TaWSi2C4 (P3m1, no. 156) by SCAN → electronic density of states near the Fermi level (within about 0.2 eV) 0.363 states/eV per atom
Ta2TiW2C5 (tantalum titanium tungsten carbide) (C2/m, no. 12) by DFT (PBEsol) → electronic density of states near the Fermi level (within about 0.2 eV) 0.342 states/eV per atom
Pt2Ge (P63/mmc), on the lattice of Co2Ge by DFT (PBE) → electronic density of states near the Fermi level (within about 0.2 eV) 0.442 states/eV per atom
B4N3As (Pmm2, no. 25), biaxial ε∥ = +1%, (100) plane by DFT (PBEsol) → electronic density of states near the Fermi level (within about 0.2 eV) 0.062 states/eV per atom, ΔE vs. the undeformed cell 2.772 meV per atom, mean in-plane normal stress in the tension-positive convention 6.091 GPa
intermetallic RuTi (Pm-3m, no. 221), with the lattice vectors of RuAl by DFT (PBEsol) → electronic density of states near the Fermi level (within about 0.2 eV) 0.244 states/eV per atom, mean Fermi velocity ⟨vF⟩ 8.019 10⁵ m/s
rock-salt MoC, at 3 gigapascals by revTPSS → electronic density of states near the Fermi level (within about 0.2 eV) 0.621 states/eV per atom, mean Fermi velocity ⟨vF⟩ 5.874 10⁵ m/s
Ni3Cu3Sb2 (nickel copper antimonide) (Pmm2, no. 25) by DFT-LDA → electronic density of states near the Fermi level (within about 0.2 eV) 0.519 states/eV per atom
GaSe (gallium selenide) (Fm-3m, no. 225) by DFT-LDA → electronic density of states near the Fermi level (within about 0.2 eV) 0.383 states/eV per atom